{"compound": "rhombohedral CsRbK2ZnSb2", "space_group": "R3m", "method": "DFT-HSE06", "remark": "without LO-TO splitting", "highest Γ-point phonon frequency [cm^-1]": 278}
{"compound": "tetragonal ZrNi6Al", "space_group": "P4/mmm", "system": "biaxial ε_∥ = +1.5%, (110) plane", "method": "EAM (force field)", "remark": "without LO-TO splitting", "highest Γ-point phonon frequency [cm^-1]": 323}
{"compound": "monoclinic ordered Ga0.25Al0.75As0.75Sb0.25", "space_group": "Cm", "system": "biaxial ε_∥ = -1%, (100) plane", "method": "DFT-r2SCAN", "average volume per atom [A^3/atom]": 24.0}
{"compound": "monoclinic Sn3S2Se4", "space_group": "Cm", "method": "DD-r²SCANH", "computed E_g^dir [eV]": 1.698}
{"compound": "RhCuTe4", "space_group": "P2/m", "system": "at 4 GPa", "method": "MACE-MPA-0 (machine-learned potential)", "average volume per atom [A^3/atom]": 23.3}
{"compound": "tetragonal Ti3Ru2Ir", "space_group": "P4/mmm", "method": "DFT-HSE06", "N(E) within ~0.2 eV of E_F [states/eV per atom]": 0.411}
{"compound": "rhombohedral Sc2SiS", "space_group": "R-3m", "method": "DFT-PBEsol", "average volume per atom [A^3/atom]": 18.4}
{"compound": "tetragonal Cu2ZnHfSe4", "space_group": "I-4", "method": "PET-OMAD-S (machine-learned potential)", "remark": "without LO-TO splitting", "highest Γ-point phonon frequency [cm^-1]": 235}
{"compound": "rhombohedral InGeS", "space_group": "R-3m", "method": "DFT (LDA)", "average volume per atom [A^3/atom]": 24.5}
{"compound": "tetragonal ScRuRh2B", "space_group": "P4/mmm", "method": "LDA+SOC", "computed band gap [eV]": 0.00}
{"compound": "wurtzite magnesium telluride", "system": "sheared by +3% between the [11-20] and [0001] axes", "method": "DFT-HSE06", "computed band gap [eV]": 3.24, "observed": "unstrained MgTe (β, wurtzite, P63mc): band gap 3.49 eV (direct)"}
{"compound": "hafnium indium carbide MAX phase", "method": "DFT (LDA)", "N(E) within ~0.2 eV of E_F [states/eV per atom]": 0.241}